Simulation summary

Formula	Space group	System	Method	Remark	Result
Zr3NbO8	#25	-	SCAN	doubtful	DOS within ~0.4 eV of E_F 0.305 states/eV per atom
Co5Pt2SiGe3	P-6m2	at 6 GPa	GGA-PBEsol	-	DOS within ~0.4 eV of E_F 0.887 states/eV per atom; spin polarization near the Fermi level -43.51 %; maximum site-projected spin moment 1.357 μB
Al12Hf3Sc	#99	-	r²SCAN	-	DOS within ~0.4 eV of E_F 0.262 states/eV per atom
Mo3TaS8	#44	(010) biaxial strain, ε = +3%	rev-vdW-DF2	-	DOS within ~0.4 eV of E_F 0.275 states/eV per atom; strain energy per atom 24.57 meV/atom; average in-plane normal stress (+ tensile, − compressive) 7.136 GPa
CoRhV2Ge2	#31	-	GGA-PBE	-	DOS within ~0.4 eV of E_F 0.997 states/eV per atom
ordered TiSi0.875Ge0.125	#10	-	vdW-DF-C09	-	DOS within ~0.4 eV of E_F 0.599 states/eV per atom
beta-pyrochlore Os2RbO6	-	-	WC	-	DOS within ~0.4 eV of E_F 0.590 states/eV per atom
AlSc4YN6	#99	(001) biaxial strain, ε = +1%	vdW-DF-C09	doubtful: the average over energy may be far from the value at the Fermi level itself, and can even change the other way	DOS within ~0.4 eV of E_F 0.034 states/eV per atom
Cr4Na4PAs3	#25	-	GGA-PBE	-	DOS within ~0.4 eV of E_F 0.493 states/eV per atom; spin polarization near the Fermi level -13.08 %; maximum site-projected spin moment 2.288 μB
MoSnS2Se2	#156	(0001) biaxial strain, ε = +0.75%	LDA	-	DOS within ~0.4 eV of E_F 0.217 states/eV per atom
V3N5	#63	-	revPBE	-	DOS within ~0.4 eV of E_F 0.127 states/eV per atom
V3TiO8	#8	(001) biaxial strain, ε = -3.6%	GGA-PBEsol	-	DOS within ~0.4 eV of E_F 0.397 states/eV per atom; spin polarization near the Fermi level 80.08 %; maximum site-projected spin moment 1.057 μB; strain energy per atom 30.93 meV/atom; average in-plane normal stress (+ tensile, − compressive) -11.52 GPa